{"compound": "Li3In2Se4F", "space_group": "Cm, No. 8", "method": "r²SCAN", "volume [Å³ per atom]": 23}
{"compound": "indium tin sulfide (In10SnS14)", "space_group": "Pm, No. 6", "method": "r2SCAN+rVV10", "bulk modulus [GPa]": 46}
{"compound": "NaScTe2", "space_group": "P-3m1", "system": "(01-11) surface", "method": "r2SCAN+rVV10", "surface energy [J/m²]": 0.5}
{"compound": "monopotassium phosphate (KH2PO4)", "space_group": "Fdd2, No. 43", "method": "r²SCAN", "magnetic moment [μB per atom]": 0.0}
{"compound": "Mo2SiO5", "space_group": "R32, No. 155", "method": "r²SCAN", "formation energy [eV per atom]": -2.3}
{"compound": "LiCuMgCrO4", "space_group": "P2/m, No. 10", "method": "r2SCAN+U", "remark": "the magnetic order is undecided", "largest atomic moment [μB]": 2.44, "magnetisation [T]": 0.32, "lead of parallel spins over the best other order [meV per magnetic atom]": -28}
{"compound": "titanium molybdenum arsenide (Ti2MoAs5)", "space_group": "C2/m, No. 12", "method": "r2SCAN+rVV10", "volume [Å³ per atom]": 18}
{"compound": "Co3MnF12", "space_group": "C2/c", "method": "r2SCAN+U", "volume [Å³ per atom]": 12}
{"compound": "Y3GeTaCl5", "space_group": "P21/m, No. 11", "method": "r2SCAN+rVV10", "remark": "the magnetic order is undecided", "largest atomic moment [μB]": 0.06, "magnetisation [T]": 0.00, "size of the spin polarisation at Fermi level [%]": 29, "lead of parallel spins over the best other order [meV per magnetic atom]": 3}
{"compound": "barium molybdenum antimonide (BaMo4Sb12)", "space_group": "Im-3, No. 204", "method": "r²SCAN", "volume [Å³ per atom]": 27}
{"compound": "barium chromium ruthenium oxide (Ba2CrRuO6)", "space_group": "P-6m2, No. 187", "method": "r2SCANh", "band gap by r2SCANh [eV]": 1.59, "excess of the least direct gap over the band gap by r2SCANh [eV]": 0.01}
{"compound": "sodium barium strontium silicide (Na2Ba2Sr5Si16)", "space_group": "P1, No. 1", "method": "r²SCAN", "volume [Å³ per atom]": 26}
{"compound": "calcium zinc sulfide (CaZn3S4)", "space_group": "P3m1, No. 156", "method": "r²SCAN", "volume [Å³ per atom]": 21}
{"compound": "Lu-Mn-Ru compound Lu2Mn3Ru", "space_group": "P63/mmc, No. 194", "method": "r²SCAN", "computed band gap [eV]": 0.0}
{"compound": "chromium zirconium oxide (CrZrO4)", "space_group": "I41md, No. 109", "method": "r²SCAN", "largest atomic moment [μB]": 1.75, "magnetisation [T]": 0.35, "lead of parallel spins over the best other order [meV per magnetic atom]": 22}
{"compound": "copper molybdenum oxide (CuMoO3)", "space_group": "P-1, No. 2", "method": "r²SCAN", "formation energy [eV per atom]": -1.6}